According to DFT-r2SCAN, R-niobia (C2/m, #12) (-1.5% biaxial strain in the (100) plane) has a CBM effective mass of 0.59 m0. In experiments on Nb2O5 (α), the electron mass is 4 m_e (oxygen-deficient, n-type, Seebeck effect).